{"compound": "Ta2AlC/AlSb(001) Schottky contact", "method": "r2SCAN", "interface energy [J m⁻²]": 1.39}
{"compound": "YSi/Ga2AsSb(110) Schottky contact", "method": "r2SCAN", "interface energy [J m⁻²]": -0.42}
{"compound": "TaSi2/Si(110) Schottky contact, with Hf segregated at the interface", "method": "r2SCAN", "interface energy [J m⁻²]": 1.11}
{"compound": "Ru/CdS(10-10) Schottky contact", "method": "r2SCAN", "interface energy [J m⁻²]": 1.34}